{"formula": "bare GaP(110)", "case": "etch step *GaCl + HCl(g) → *GaCl-Cl + H (on 1 P), where Cl is shared with Ga (HCl splitting its H-Cl bond; once the site has reacted with 1 HCl), 1.25 nm² cell", "xc": "HSE06-D3(BJ)//r²SCAN+rVV10", "remark": "not checked against measurements; a higher saddle may lie on the way; the saddle covers only a later part of the step", "Ea from the initial state of the path [eV]": 1.20, "ETS − E_separated reactants [eV]": -0.46}
{"formula": "Ge(100)-(2×1):H,SH in which every dimer carries one SH and one H and every SH sits on the same side of the row", "case": "etch step (*Ge)2(*GeH)Ge(SH) + H2O(g) → (*Ge)2Ge(OH)(SH) + *GeH2 (H2O breaking the Ge-Ge dimer bond), initial-state site: d(Ge–S) = 2.26 Å, d(Ge–Ge) = 2.45, 2.46, 2.50 Å, cell area 1.28 nm²", "xc": "RPBE//r²SCAN+rVV10", "remark": "not checked against measurements", "ΔE_ads before reaction (negative if bound) [eV]": -0.07, "ΔE_rxn (separated reactants → product) [eV]": 0.67}
{"formula": "reaction Rh(hfac)(CO)2(g) + 5/2 O2(g) → Rh(s) + 5/2 CF2O(g) + 2 CO2(g) + 5/2 CO(g) + HF(g)", "case": "hfac: hexafluoroacetylacetonate", "xc": "optB88-vdW//rev-vdW-DF2", "remark": "this method missed its lab check, putting depositions too far uphill", "ΔEel for the reaction [eV]": -8.48, "ΔrG at 200 °C, pi = 1 bar for every gas [eV]": -12.01, "ΔrG at 300 °C, pi = 1 bar for every gas [eV]": -12.69, "ΔrG at 400 °C, pi = 1 bar for every gas [eV]": -13.37}
{"formula": "clean rutile TiO2(110)", "case": "ordered monolayer of the carboxylic acid C12H24O2 (R-COOH → RCOO* + H*, R = undecyl, H* on a surface anion)", "xc": "rev-vdW-DF2", "remark": "not checked against measurements; sensitive to the slab's thickness; a small difference, which magnifies errors; at one density or more, not every molecule is bonded to the surface; at one density or more, protons moved, so the layer isn't quite the equation's product", "grafting energy per additional molecule between grafting densities of 3.49 and 5.23 nm⁻² (negative = favourable) [eV]": -1.7}
{"formula": "a-InGaZnO4 (6.9 OH/nm²)", "case": "band of the Si-C stretch of CH3 bonded to Si (mixed with the rock of CH3 bonded to Si; 2 modes per cell) at the reacting site after the step O-H* + O-SiMe2(NMe2)* → (O)2SiMe2* + HNMe2 (earlier: SiMe2(NMe2)2 binds at O-H and loses NMe2 as HNMe2), lateral cell size 1.2 nm²", "xc": "PBEsol", "remark": "not checked against measurements; one small patch, and a learned potential made the glass; the product may have lower forms; rough, from few k-points", "IIR per cell (in-plane, x + y) [km/mol]": 11}
{"formula": "the gas-phase dissociation InCl(OtBu) → InCl + OtBu", "xc": "CCSD(T)//ωB97X-D3(BJ)", "remark": "not checked against measurements", "bond cleavage energy at 0 K [eV]": 1.21}
{"formula": "gas-phase dissociation CuCp(PH3) → CuCp + PH3", "xc": "CCSD(T)//ωB97X-D3(BJ)", "remark": "not checked against measurements", "bond cleavage energy at 0 K [eV]": 1.90}
{"formula": "Hf(N(CH3)2)4(NH2)* → Hf(N(CH3)2)4* + NH2* on Hf/N-terminated HfN(100)", "xc": "harmonic transition-state theory on r²SCAN+rVV10//rev-vdW-DF2", "remark": "the same calculation in rev-vdW-DF2 missed its lab check on barriers", "log10 of the forward rate constant in s⁻¹ at 200 °C": 1.5, "log10 of the forward rate constant in s⁻¹ at 300 °C": 3.6, "log10 of the forward rate constant in s⁻¹ at 400 °C": 5.0, "log10 of the backward rate constant in site⁻¹ s⁻¹ at 300 °C and unit coverages": 9.2}